Calculated properties

When In4AsN2P [Cm] is calculated with HSE06, the ΔH_mix relative to In4N3P (Cm) and In4As3P (Cm) is 100.3 meV atom⁻¹.